nickel formate dihydrate (space group P2₁/c) by r2SCAN+U+rVV10 → E_f -1.1 eV/atom
Rb2HgSeBr6 (space group I4/mmm) by r2SCAN+rVV10 → E_f -1.0 eV/atom
manganese pyroantimonate (space group P3₁21) by r2SCAN+U → E_f -1.8 eV/atom
LaScPd2Zn2 (space group P-3m1) by DFT (r2SCAN) → E_f -0.7 eV/atom
MoCr₃Ga₂C₂ (space group P3m1) by DFT (r2SCAN) → E_f -0.1 eV/atom
ordered BaZn₂Ge₁.₅Si₀.₅ (space group P4̄m2) by DFT (r2SCAN) → E_f -0.4 eV/atom
MnTa₃S₈ (space group P6₃mc) by DFT (r2SCAN) → E_f -1.1 eV/atom
Cr2OCl2 (space group Fddd) by r2SCAN+U → E_f -1.6 eV/atom
Ta₆W₅Cr (space group Immm) by DFT (r2SCAN) → E_f -0.1 eV/atom
La2MgAg2 (space group P4/mbm) by DFT (r2SCAN) → E_f -0.3 eV/atom
Pd₂Au₃Bi₂ (space group P1̄) by DFT (r2SCAN) → E_f -0.1 eV/atom
Y2Sc2In2O (space group I4/mmm) by DFT (r2SCAN) → E_f -1.4 eV/atom
U2CmO6 (space group Cc) by r2SCAN+U → E_f -3.7 eV/atom
ordered SrIn₀.₅Ga₁.₅Al₂ (space group P4̄m2) by DFT (r2SCAN) → E_f -0.4 eV/atom
Li₂ScCl₅ (space group Cmcm) by DFT (r2SCAN) → E_f -2.2 eV/atom
VAuGa (space group P4/nmm) by DFT (r2SCAN) → E_f -0.2 eV/atom
Ba₈In₆O₁₇ (space group C2/m) by DFT (r2SCAN) → E_f -2.3 eV/atom
K₂AgMgF₆ (space group P4/mmm) by DFT (r2SCAN) → E_f -2.8 eV/atom
Y3Au (space group Pnma) by DFT (r2SCAN) → E_f -0.5 eV/atom
ordered Rb₀.₅K₀.₅O₂ (space group C2/m) by DFT (r2SCAN) → E_f -0.9 eV/atom
Y₁₃Sc₃ (space group Amm2) by DFT (r2SCAN) → E_f 0.0 eV/atom
Ca₂Pd₄InSn₃ (space group P4̄m2) by DFT (r2SCAN) → E_f -0.7 eV/atom
YCuS₂ (space group P3m1) by DFT (r2SCAN) → E_f -1.6 eV/atom
La₂AgSi (space group Amm2) by DFT (r2SCAN) → E_f -0.5 eV/atom
PdAl₄Ge (space group I4₁/amd) by DFT (r2SCAN) → E_f -0.3 eV/atom
V₃CoNi₂ (space group P4/mmm) by DFT (r2SCAN) → E_f -0.1 eV/atom
CaMg₃Pt (space group P2₁/m) by DFT (r2SCAN) → E_f -0.5 eV/atom
Tl₆AtBr₅ (space group C2/m) by r2SCAN+rVV10 → E_f -0.9 eV/atom
ThCu₄Au (space group F4̄3m) by DFT (r2SCAN) → E_f -0.3 eV/atom
MnFe3Al (space group P21/c) by DFT (r2SCAN) → E_f -0.1 eV/atom
K3Ca2NpSe6 (space group C2/m) by r2SCAN+rVV10 → E_f -1.8 eV/atom
Ba₂SrCa₃Te₆ (space group C2/m) by r2SCAN+rVV10 → E_f -2.0 eV/atom